Calculated properties

1. C12H18CdN10O10P2 (space group P-1): r²SCAN+SOC band gap Eg including spin-orbit coupling (r2SCAN) 3.33 eV
2. Ca4AsTe2Cl (space group P2/m): r²SCAN+rVV10 shifted to the HSE06 gap refractive index at 589 nm for light polarized almost perpendicular to the bc plane 2.65, nb(589 nm) 2.67, principal refractive index at 589 nm (axis inclined 6° to c) 2.73
3. NbK2Cl4F2 (space group C2/m): HSE06 calculated Eg 2.57 eV
4. InAuCa (space group P-6m2): r²SCAN color coordinate L* 80, CIELAB a* (+ red, − green) 7, CIELAB yellow-blue coordinate b* 1, C* value in CIELAB color space 7